Simulation summary

crystal; symmetry; theory; V/N [A^3/atom]
Ce2CuS4; I4/mmm; SevenNet-0 (machine-learned potential); 21